First-principles data

We ran r2SCAN+rVV10 on a neutral vacancy on the C sublattice (V_C) (next to 3 Si and 1 Ti) in TiSi2NbC4 (space group P3m1) (32 atoms per supercell) and found that its density of states within about 0.4 eV of the Fermi level is 0.318 states/eV per atom.